formula & space group & theory & result \\
\hline
Na4FeO3 & Cc & HSE06 & calculated bandgap energy 2.57 eV \\
P$_{2}$Te$_{2}$O$_{9}$ & #9 & r2SCAN & electron band mass 4.70 m_e \\
K$_{2}$B$_{2}$S$_{7}$ & #15 & r2SCAN with spin–orbit coupling & valence-band spin splitting Δ$_{v}$ 0.00 meV; linear-in-k valence-band spin-splitting parameter 0.00 eV Å; conduction-band spin splitting Δ$_{c}$ 0.00 meV; spin-splitting coefficient α$_{CB}$ 0.00 eV Å \\
Ba2Au5Ga5 & Amm2 & r2SCAN & reflectivity at 450 nm 57 %; reflectivity at 550 nm 61 %; reflectivity at 633 nm 59 %; reflectivity at 650 nm 59 % \\
Pu$_{2}$NI$_{3}$ & #12 & r2SCAN+rVV10 & N spin moment magnitude (with SOC) 0.20 μ_B; spin contribution to the total magnetic moment with SOC 9.71 μB per formula unit \\
intermetallic Sc$_{3}$TiPt$_{4}$ & #139 & r2SCAN & worst-axis ρ$_{0λ}$ 10.4 ×10⁻¹⁶ Ω m² \\
aluminum sulfide (Al$_{7}$S$_{10}$) & #155 & r2SCAN shifted to the HSE06 gap & long-wavelength refractive index 2.13; electronic part of the relative permittivity (ε$_{el}$) 4.53; index of refraction at 589 nm 2.20; birefringence Δn at long wavelengths 0.010; birefringence (λ = 589 nm) 0.012; reciprocal dispersive power 23 \\
K2CeMgTe4 & P2/m & r2SCAN+rVV10 & E$_{form}$ -1.29 eV/atom \\
Ruddlesden–Popper antiperovskite Li$_{7}$O$_{2}$Br$_{3}$ & - & r2SCAN & number of electrons in occupied 2p states per O atom 5.5; barycentre of the filled part of the O 2p band referenced to the valence band edge E$_{v}$ -0.65 eV; number of electrons in occupied 4p states per Br atom 5.7; barycentre of the filled part of the Br 4p band referenced to the valence band edge E$_{v}$ -2.56 eV \\
intermetallic MgCoIrGa & #216 & r2SCAN & lightness (L*) 83; CIE a* 0.00; CIELAB b* 8; C* (CIELAB color) 8 \\
intermetallic YNbGa & #129 & r2SCAN & number of electrons in occupied 4p states per Ga atom 2.5; occupied Ga 4p band center relative to the Fermi level -1.75 eV \\
intermetallic YbPdZn & #62 & r2SCAN & closest Pd–Zn contact distance 2.60 Å; closest Yb–Pd contact distance 2.96 Å \\